Task: estimate the DD-PBE0 on HSE06 geometries result for a Ti interstitial defect in α-Ge (at the measured lattice, charge +1, spin 3/2, about Td symmetry, nucleus: Ge with 4 Ge at 2.43 to 2.45 Å, 5.0 Å from the atom with the most spin, mean of 4 alike) (remark: the isotropic part lacks core polarization).
Answer: isotropic ⁷³Ge hyperfine coupling a -6.76 MHz and axial ⁷³Ge hyperfine coupling b (A∥ = a + 2b) 0.01 MHz

Q: What does PBEsol on HSE06 geometries give for a Mo atom occupying a Ge lattice site in tetragonal GeO<sub>2</sub> (charge 0, spin 1, about D2h symmetry, nucleus: Ge with 6 O at 1.88 to 1.90 Å, 3.45 Å from the atom with the most spin, mean of 4 alike) (remark: the isotropic part lacks core polarization)?
A: The isotropic ⁷³Ge hyperfine coupling a is -7.34 MHz and the axial ⁷³Ge hyperfine coupling b (A∥ = a + 2b) is -0.19 MHz.